Calculated properties

vdW-DF3-opt2 gives monoclinic S₃Ta a ρ_calc of 6.23 g/cm3, an E_compound − E_competing phases of -69 meV/atom and a density of states at the Fermi energy of 0.11 per eV per atom. When it is measured, the density is 6.2 g/cm³ (monoclinic, X-ray diffraction).

r²SCAN+U predicts that MnO₄Pd (#18) has a ρ_calc of 6.37 g/cm3.